DFT results

[r²SCAN] tetragonal Sr₂Sc₇Hf₂In₃C₂O₂N in P4mm: net magnetic moment μ = 0.00 Bohr magnetons per atom
[r²SCAN] orthorhombic BeAl₂SiN₄ in Pmn2₁: atomic volume = 9.4 Å³/atom
[r²SCAN] Mn4CoSb2 in I4/mcm: D_calc = 6.98 g/cm³, cohesive energy = 3.38 eV/atom, N(EF) = 0.279 per eV per atom
[r2SCAN+rVV10] rhombohedral RbTi₄O₃N₂ in R3̄m: K0 = 197 GPa
[HSE06] LaScSeS2 in Pnma: atomic volume = 24.0 Å³/atom
[PBEsol] tetragonal ThZrBi(107) surface in I4/mmm: surface energy per unit area = 1.25 J/m^2
[r²SCAN] cubic ScV₂O₄ in Fd3̄m: calculated VBM–CBM gap = 0.00 eV
[HSE06] orthorhombic LiAuF₄ in Cmc2₁: calculated lowest direct bandgap = 4.27 eV, calculated SOC-corrected band gap = 4.17 eV
[r2SCAN+D4] tetragonal Pr₇O₈Te₂ in P4̄m2 (remark: 4f moments left out): net magnetic moment μ = 0.00 Bohr magnetons per atom
[r²SCAN] trigonal Hf₂Zr₆N(011̄3) surface in P3̄m1: surface energy per unit area = 1.77 J/m^2
[r²SCAN] YAgPd6O8 in Pm-3: E_f = -1.06 eV/atom
[HSE06] tetragonal CaAl₂Te₄ in I422: calculated lowest direct bandgap = 2.17 eV
[r2SCAN+rVV10] ScHf2Ge4VSe12 in C2, (010) surface: surface energy per unit area = 0.49 J/m^2
[r²SCAN] orthorhombic Ta₂Nb₂BiSe in Pmma: E_f = -0.33 eV/atom
[r²SCAN] orthorhombic Sc₂NiAs(001) surface in Amm2, non-spin-polarized: surface energy per unit area = 1.23 J/m^2
[r²SCAN] hexagonal HfTiN₂(101̄1) surface in P6₃/mmc: surface energy per unit area = 2.21 J/m^2
[r²SCAN] rhombohedral BaScS₂(101̄7) surface in R3̄m: surface energy per unit area = 0.66 J/m^2
[HISS] tetragonal In₂S₃: HISS-predicted energy gap = 2.36 eV [measured: band gap 2.1 eV]
[a learned potential, on slabs that it relaxed and DFT didn't] alpha-PbO2-type SnO₂ in Pbcn: ⟨γ⟩_Wulff (MLIP-relaxed slabs, not DFT-relaxed) = 1.78 J/m^2, surface area share of the dominant form in the equilibrium morphology (slabs relaxed by ML potential, not DFT) = 43 %, flatness of the Wulff construction from slabs optimized with a machine-learned interatomic potential and not with DFT = 1.07, elongation of the equilibrium crystal shape from slabs relaxed with a machine-learned potential rather than DFT = 1.05, equilibrium morphology sphericity (slabs optimised by ML potential, not by DFT) = 0.95
[optB86b-vdW] tetragonal LaBi(001) surface in I4/mmm: surface energy per unit area = 0.09 J/m^2
[r²SCAN] hexagonal Lu₂ReAl₃ in P6₃/mmc, He interstitial: change in total magnetic moment of the cell on adding one He atom = 0.00 μB
[r²SCAN] tetragonal K₄Si₅O₁₂ in I4̄: atomic volume = 16.3 Å³/atom
[G0W0 from r2SCAN (with r2SCAN's spin-orbit coupling added)] cubic MgZnO₂ in Fd3̄m: calculated smallest direct gap from G0W0 with spin-orbit coupling = 5.51 eV, calculated Eg,dir − Eg (G0W0+SOC) = 0.13 eV
[r²SCAN] Cs3V13O28F12 in I-43m: D_calc = 3.49 g/cm³, decomposition energy ΔEd (compound minus competing phases) = 38 meV/atom, cohesive energy = 5.39 eV/atom
[r²SCAN] monoclinic VP₂O₆ in C2/c: maximum local moment m_max = 2.20 μB, net magnetization = 0.00 T, energy advantage of parallel spin alignment over the best alternative arrangement = -79 meV per magnetic atom
[r²SCAN] Sb12SiO20 in I23: net magnetic moment μ = 0.00 Bohr magnetons per atom
[the study of adsorption in HSE06+D4 (starting from r2SCAN's structures)] orthorhombic AgCuTh₂N₂Se₂(010) surface in Pccm, slab: large: HSE06-D4 adsorption energy of CO = -0.44 eV
[r²SCAN] MgNiO3 in R-3: net magnetic moment μ = 0.00 Bohr magnetons per atom
[r2SCAN+U] monoclinic MoSi₂O₇ in Cm: net magnetic moment μ = 0.00 Bohr magnetons per atom
[PBEsol] Ti4W8Au3 in I4/mmm: atomic volume = 15.8 Å³/atom
[r²SCAN] AgZn3ScO5 in R3m: net magnetic moment μ = 0.00 Bohr magnetons per atom
[r²SCAN] YMg7 in Cmcm, (001) surface: workfunction = 3.67 eV